At the binary-encounter-Bethe (BEB) theory on Hartree-Fock orbitals with an ωB97M-V threshold level, gaseous SnF2(OH) (name: difluoro(hydroxo)tin) (remark: not checked against measurements) shows a 12 eV total electron ionisation (EI) cross-section of 0.0944 Å², a 15 eV total electron ionisation (EI) cross-section of 0.308 Å², a 20 eV total electron ionisation (EI) cross-section of 1.26 Å², a 30 eV total electron ionisation (EI) cross-section of 3.37 Å², a 50 eV total electron ionisation (EI) cross-section of 5.46 Å² and a 70 eV total electron ionisation (EI) cross-section of 6.27 Å². At the binary-encounter-Bethe (BEB) theory on Hartree-Fock orbitals with an ωB97M-V threshold level, gaseous CCl3O (name: trichloromethoxy radical) (remark: not checked against measurements) shows a 12 eV total electron ionisation (EI) cross-section of 0.0564 Å², a 15 eV total electron ionisation (EI) cross-section of 0.916 Å², a 20 eV total electron ionisation (EI) cross-section of 3.33 Å², a 30 eV total electron ionisation (EI) cross-section of 7.06 Å², a 50 eV total electron ionisation (EI) cross-section of 10.4 Å² and a 70 eV total electron ionisation (EI) cross-section of 11.3 Å².